| formula | symmetry | method | mixing enthalpy with respect to C2/m K2OsO2F4 and C2/m Rb2OsO2F4 [meV/atom] |
|---|---|---|---|
| OsKRbO2F4 | No. 8 | r2SCAN | 4.219 |